adsorbed Co(CO)₃(NO) on CoAl(110) (mixed Al/Co termination, 17.6 Co/nm² preadsorbed), surface cell area 0.91 nm²; rev-vdW-DF2 (remark: it may split as it lands); net charge of the adsorbed species by Bader analysis: -2.02 e; work-function difference between the surface with and without the adsorbate: 0.48 eV; highest adsorbate normal-mode frequency (harmonic approximation): 2035 cm⁻¹
wurtzite ZnO with 4.17% Mn on the cation sublattice, no applied stress, one SQS realization with cell contents Zn₄₆Mn₂O₄₈; HSE (remark: not checked against measurements); kt²: 7.2 %
gaseous Mo(acac)3, name: tris(acetylacetonato)molybdenum; ωB97M-V//ωB97X-D3(BJ) (remark: not checked against measurements); VIE: 6.43 eV; adiabatic ionization energy: 5.77 eV
a single Cl adatom on monolayer 1T-ZrS2; rev-vdW-DF2 (remark: the same calculation in r2SCAN+rVV10 missed its lab check on barriers); adatom migration barrier for hopping in the most favourable direction: 0.362 eV